Simulation summary

Crystal, Space group, Case, Theory, Remark, Result
orthorhombic CsRbPdS2, Imm2, "neutral point defect Li_i, relative to the pure elements, supercell of 35 atoms", LDA, doubtful: it includes the strain energy of another functional's geometry, defect formation energy 0.16 eV
orthorhombic NbV5CoRh, Pmm2, -, PBEsol, -, formation energy per atom -0.22 eV per atom
monoclinic BS2, P21/c, "point defect C_B (site 2 of 2), 1-in-8 replacement", r2SCAN+D3(BJ), -, total spin moment per cell 1 μ_B; largest on-site spin moment 0.233 μ_B
orthorhombic WAlO4, Cmmm, "point defect B_O (next to 1 Al and 2 W), 12.5% B doping", PBEsol, -, DOS within ~0.4 eV of EF 0.283 states/eV per atom
orthorhombic CoCuPt2NiAl5, Amm2, -, LDA, -, magnetization M 0.01 μ_B/atom
tetragonal BaIrGe, P4/nmm, -, r2SCAN, -, formation energy per atom -0.67 eV per atom
hexagonal WS2O, P6/mmm, -, PET-MAD-S 1.6 (machine-learned potential), -, mean atomic volume 22.3 A^3/atom
MgPtPdGe, F-43m, "(110) surface, 8.8 Å film", PBEsol, -, surface energy σ 0.93 J m-2
tetragonal Pt4Pd4Zn (110), I4/mmm, 17.4 Å thick layer, r2SCAN, -, surface energy σ 1.77 J m-2
tetragonal Ca2YAg (110), P4mm, 10.3 Å thick layer, r2SCAN, -, average nearest-neighbour interatomic distance 3.198 Å; vertical distance between the film's topmost and bottommost nuclei 8.052 Å; minimum distance between any two atoms 2.940 Å
Hf4Mn3Ir, Pmmm, -, r2SCAN, -, formation energy per atom -0.29 eV per atom
orthorhombic HgP2 (100), Pna21, 19.6 Å thick layer, HISS, -, theoretical bandgap 2.14 eV
monoclinic BaAu4As2 (100), C2/m, 12.0 Å thick layer, r2SCAN+SOC, -, DOS within ~0.2 eV of EF 0.187 states/eV per atom
trigonal KAgRuF6, P312, "neutral point defect He_i, supercell size: 27 atoms", mBEEF, "doubtful: the cells may differ in a second way, such as a distortion that only some of them made, so their differences needn't come from the stated change", largest on-site spin moment 1.621 μ_B
Pd3Nb6S16Br2, Cm, close pair, HSE06+D3(BJ), doubtful: it includes the strain energy of another functional's geometry, pair interaction energy (negative = attractive) -0.211 eV
trigonal CaRu2O6 (11-20), P-31m, 10.4 Å thick layer, r2SCAN+D3(BJ), -, EA 5.10 eV
BaIrPdO6, P312, "neutral H interstitial, 27-atom cell, from the pure elements", r2SCAN+rVV10, -, defect formation energy -1.14 eV
Zr2Ru3In, P4/mmm, "neutral In-on-Ru antisite (next to 4 In, 6 Ru and 4 Zr), 24-atom cell", optB88-vdW, -, DOS within ~0.4 eV of EF 0.376 states/eV per atom
rock-salt InAs, -, "point defect W_In, 1-in-16 replacement", HSE06, doubtful: it includes the strain energy of another functional's geometry, substitution energy 0.97 eV
hexagonal CaAs (10-10), P-62m, 4.5 Å thick layer, r2SCAN, -, EA 2.46 eV
cubic MgRuRhSi (110), F-43m, 6.3 Å thick layer, r2SCAN+SOC, doubtful, DOS within ~0.2 eV of EF 0.575 states/eV per atom
monoclinic AsSe2, C2/m, "two-dimensional crystal, 2 monolayers", r2SCAN+D3(BJ), -, cleavage energy Ecl 0.39 J m-2
orthorhombic Mg3V2O8, Cmce, "point defect Nb_V, 1-in-4 replacement", r2SCAN, -, cell parameter a 6.057 Å; unit-cell edge length b 11.56 Å; lattice constant c 8.359 Å; avg. dopant–NN distance (4 neighbors) 1.855 Å; volumetric strain based on volume per atom 2.331 %
cubic Nb3W5, Im-3m, "neutral point defect V_Nb, supercell size: 32 atoms", PBEsol, -, DOS within ~0.4 eV of EF 0.644 states/eV per atom
cubic Sr4TaTi3O12, Im-3m, -, r2SCAN+D3(BJ), -, DOS within ~0.4 eV of EF 0.169 states/eV per atom
cubic TlPdF3, Pm-3m, "point defect Hg_Tl, 1-in-8 replacement", rev-vdW-DF2, doubtful: it includes the strain energy of another functional's geometry, substitution energy 2.08 eV
L12 PtNi3, Pm-3m, "(311) surface, 4.3 Å film", PBEsol, doubtful, magnetization M 0.66 μ_B/atom
hexagonal NaBeP (11-20), P-6m2, 14.6 Å thick layer, PBEsol, -, EA 3.56 eV
tetragonal NbMo2 (001), I4/mmm, 19.1 Å thick layer, PBEsol, -, surface energy σ 3.99 J m-2
InRhO3, Pnma, "(001) surface, 7.9 Å film", HSE06, -, IP 6.00 eV
rhombohedral Bi2AsSe, R-3m, -, r2SCAN, -, cell parameter a 4.127 Å; lattice constant c 22.45 Å; crystal density 8.603 g cm⁻³; average nearest-neighbour interatomic distance 3.004 Å; minimum distance between any two atoms 2.978 Å
tetragonal BaRh4Sn6 (001), I-42m, 14.4 Å thick layer, LDA, doubtful: it includes the strain energy of another functional's geometry, surface energy σ 1.17 J m-2